Simulation summary

H-terminated Si(110) except at the reaction site, reaction SiHCl3(g) → SiHCl2* + Cl* (dissociative adsorption) at two top atoms that surface each other across a trough (bare Si and bare Si), slab model with a 1.25 nm² lateral cell by rev-vdW-DF2//r2SCAN+rVV10 (remark: not checked against measurements) => adsorption energy before reaction (negative if bound) -0.31 eV, reaction energy (from the separated reactants to the product) -2.23 eV
α-cristobalite SiO$_2$(101) with single silanols (one OH per surface Si) at 4.9 per nm², reaction O-SiH2(NHtBu)* + H → O-SiH2* + tBuNH2 (ligand's removal by a hydrogen atom; following O-H* + SiH2(NHtBu)2 → O-SiH2(NHtBu)* + tBuNH2; the grafted Si is bonded to one O of the surface), slab model with a 1.63 nm² lateral cell by r2SCAN+rVV10 (remark: not checked against measurements) => adsorption energy before reaction (negative if bound) -0.09 eV, reaction energy (from the separated reactants to the separated products) 0.52 eV, reaction energy (from the separated reactants to the separated products, at the best site found) 0.45 eV